Simulation summary

Tl2PdSe2 in Pbam, orthorhombic (r2SCAN structure, axes c < a < b) was studied in r2SCAN meta-GGA (remark: without dispersion, so weakly bound layers or chains may lie too far apart; its Fermi surface is small, so slight doping could change this greatly; it has a gap, or nearly one, in some functional, so may be no metal), where its a-axis ρ₀λ figure of merit in the constant-mean-free-path approximation equals 1240 ×10⁻¹⁶ Ω m², its ρλ along the b axis at constant λ equals 554 ×10⁻¹⁶ Ω m², its resistivity–mean free path product for transport along c, constant-λ approximation equals 692 ×10⁻¹⁶ Ω m² and its ρλ product (constant mean free path, from the direction-averaged conductivity) equals 740 ×10⁻¹⁶ Ω m².

A Pt atom (bonded to 4 P) of gaseous tetrakis(trifluorophosphine)platinum (Pt(PF3)4) (isolated molecule) was studied in PBEsol ΔSCF on r²SCAN+rVV10 geometries (remark: its lab check passed, but lacked some of these elements; less sure for a transition metal in a compound), where its core-level Pt 4f7/2 binding-energy shift (relative to Pt bonded to 8 C in gaseous Pt(MeCp)Me3) equals 1.56 eV.

Within ωB97M-V on a saddle from the learned potential OrbMol-v2, the abstraction SiH3CH3(g) + OH(g) → SiH2CH3(g) + H2O(g) (remark: not checked against measurements; DFT didn't confirm this saddle) is found to have a saddle-point electronic energy relative to the reactant asymptote on the doublet potential energy surface of -7.9 kJ/mol.

Within rev-vdW-DF2, the (113) facet of titanium disilicide in Fddd, orthorhombic (outer planes as cut: Si/Ti/Ti/Si at depths of 0.0/0.2/0.8/1.0 Å, axes: 4.8 × 8.3 × 8.5 Å) (remark: not checked against measurements; the surface reconstructs far from this termination) is found to have a work function of 4.29 eV. Experimentally, TiSi2 (Fddd) has a work function of 3.95 eV.

Within r²SCAN with HSE06 band edges, a W-on-Y substitution (W_{Y}) in YAG (yttrium aluminum garnet) (remark: spin-orbit coupling matters here, and is left out; less sure for a partly filled d or f shell; an unsure finite-size correction; the host's gap may be too narrow) is found to have a (+3/+2) charge transition level above the VBM of 1.59 eV and a (+3/+2) charge transition level below the CBM of 4.67 eV.

the F–Co pair (neutral atoms, isolated) (lowest electronic state found, the interaction energy over the bare nuclei's repulsion) was studied in scalar-relativistic r²SCAN (remark: not checked against measurements), where its screening function Φ(R = 0.125 Å) equals 0.417, its screening function Φ(R = 0.15 Å) equals 0.361, its screening function Φ(R = 0.2 Å) equals 0.273, its screening function Φ(R = 0.25 Å) equals 0.212, its screening function Φ(R = 0.3 Å) equals 0.170 and its screening function Φ(R = 0.35 Å) equals 0.138.

the Be–Te pair (neutral atoms, isolated) (lowest electronic state found) was studied in scalar-relativistic r²SCAN, where its energy of the HOMO with the atoms 0.9 Å apart equals -6.77 eV, its energy of the HOMO with the atoms 1 Å apart equals -6.56 eV, its energy of the HOMO with the atoms 1.1 Å apart equals -6.49 eV, its energy of the HOMO with the atoms 1.2 Å apart equals -6.53 eV, its energy of the HOMO with the atoms 1.3 Å apart equals -6.64 eV and its energy of the HOMO with the atoms 1.4 Å apart equals -6.80 eV.

Within ωB97X-D3(BJ), the gas-phase reaction Al(CH3)3 + Si(OH)2(OSiH3)2 → Al(OSi(OH)(OSiH3)2)(CH3)2 + CH4 (second reactant: a molecular model of a geminal silanol; surface modeled: silica) (remark: the new group bends back onto the metal, which a surface may not allow) is found to have a 298 K reaction entropy at 1 bar of -65.1 J/(mol K) and a vibrational zero-point term in ΔrH of 5.8 kJ/mol.